First-principles data

We ran LDA on SnMgO<sub>2</sub> (No. 156) (same cell size and shape as MgZnO<sub>2</sub>) and found that its D(E) averaged from about 0.4 eV below to about 0.4 eV above E<sub>F</sub> is 0.161 states/eV per atom. When MnLiC<sub>2</sub>O<sub>6</sub> (No. 155) is calculated with PBE+D2, the D(E) averaged from about 0.2 eV below to about 0.2 eV above E<sub>F</sub> is 0.476 states/eV per atom, the spin polarization around the Fermi energy is 100 % and the maximum spin magnetic moment on a single atom is 3.542 μ_B.